DFT results

CuAl2-type Ta2Ni(1 1 1) [I4/mcm], spin-restricted by DFT-r2SCAN -> workfunction 4.2 eV
FeCo4Ni8 [C2/m] by r2SCAN, with faces that a learned potential relaxed and DFT didn't -> E_form of a 5 nm particle from MLFF-relaxed slabs not re-relaxed in DFT 0.200 eV/atom